{"compound": "monoclinic calcium metavanadate", "space_group": "C2/m", "method": "r²SCAN", "computed energy band gap [eV]": 2.96}
{"compound": "CuSnF6", "space_group": "P-1", "method": "HSE06", "computed energy band gap [eV]": 4.59}